We ran ωB97X-D3(BJ) on the TS of the protolysis Si(CH3)4(g) + CH3OH(g) → Si(CH3)3(OCH3)(g) + CH4(g) (reaction path with spin multiplicity 1) and found that its length of the breaking Si–C bond is 2.27 Å, its MBO of the breaking Si–C bond is 0.67, its length of the breaking H–O bond is 1.07 Å, its MBO of the breaking H–O bond is 0.63, its r_Si–O (forming bond) is 1.92 Å and its Mayer bond order of the forming Si-O bond is 0.56.

When polar orthorhombic (Pca21) ZrO2 with uncompensated vacancies on 1.56% of the O sites ((001) film at 0% biaxial strain, Zr32O63 cell, uniform polarization reversal through the tetragonal structure) is calculated with DFT (r2SCAN) (remark: not checked against measurements), the polarization reversal barrier is 41.2 meV per formula unit, the relative energy of the reversed state (initial state = 0, dopants not redistributed) is 0.0 meV per formula unit and the Psp (half the switching charge along c) is 52.4 μC cm⁻².

When the intermediate in the aqueous cleavage of the Si-O bond of Si(OH)3-OSi(NH2)3 (a cluster model of silicon oxynitride) by acid hydrolysis with H3O⁺ (3 further explicit waters, etchant at 1 mol/L, associative path; at this point: adduct) is calculated with B3LYP-D4/C-PCM, the Si-O bond distance (bond to the leaving group) is 1.764 Å.

We ran transition-state theory on r2SCAN+rVV10 on the reaction N-TiCl3* + N2H4 → N-TiCl2(NHNH2)* + HCl (co-reactant's ligand exchange; following N-H* + TiCl4 → N-TiCl3* + HCl; the grafted Ti is bonded to one N and two NH of the surface) on NH-terminated TiN(111) with NH at every N site of the next layer (surface supercell of 0.93 nm²) (remark: this method missed its lab check on barriers; the products lie above the transition state) and found that its log10 of the rate coefficient in s⁻¹ for crossing the barrier out of the adsorbed state at 400 °C is 2.1.